First-principles data

4H-silicon carbide, nearest-neighbor Ti_Si–S_C pair, 4H polytype, charge 0, C3v symmetry, atom: the defect's S, with 3 Si and 1 Ti as neighbours / RPBE at r²SCAN's lattice / highest local vibrational mode (LVM) frequency with only this atom allowed to move: 402 cm-1
beta-silicon nitride [P63/m, no. 176], C_i, charge 0, Cs symmetry, atom: the defect's C, with 1 N and 3 Si as neighbours / r²SCAN / highest local vibrational mode (LVM) frequency with only this atom allowed to move: 857 cm-1 / Einstein wavenumber along the intermediate principal axis (all other atoms fixed): 788 cm-1 / Einstein wavenumber along the softest principal axis (all other atoms fixed): 788 cm-1